DFT results

DFT-HSE06 predicts that substitutional lead on the copper site in cuprous oxide (Cu2O) (space group Pn-3m, #224) has a minimum Pb–O interatomic distance in charge state +1 of 2.32 Å, a displacement of Pb from the lattice site in charge state +1 of 0.03 Å, a minimum Pb–O interatomic distance in charge state 0 of 2.40 Å and a displacement of Pb from the lattice site in charge state 0 of 0.02 Å. DFT-HSE06 predicts that substitutional lead on the hafnium site in HZO (HfZrO4) (space group P2_1, #4) (ordered phase of the alloy) (remark: this charge state isn't settled) has a minimum Pb–O interatomic distance in charge state +2 of 2.04 Å and a displacement of Pb from the lattice site in charge state +2 of 0.19 Å. DFT-HSE06 predicts that substitutional lead on the magnesium site in MgZnO2 (space group Pmc2_1, #26) (ordered phase of the alloy) has a minimum Pb–O interatomic distance in charge state +2 of 2.05 Å, a displacement of Pb from the lattice site in charge state +2 of 0.06 Å, a minimum Pb–O interatomic distance in charge state +1 of 2.17 Å, a displacement of Pb from the lattice site in charge state +1 of 0.03 Å, a minimum Pb–O interatomic distance in charge state 0 of 2.26 Å and a displacement of Pb from the lattice site in charge state 0 of 0.18 Å.